{"compound": "K2NiF4-type CaNdAlO₄", "space_group": "I4mm, No. 107", "method": "AMSET (on r2SCAN's bands)", "mobility of electrons in the photodiode [cm²/(V s)]": 53.5, "mobility of holes in the photodiode [cm²/(V s)]": 13.4}
{"compound": "LaAsTe", "space_group": "Pnma", "method": "r2SCAN+D4", "energy of formation [eV per atom]": -1.52}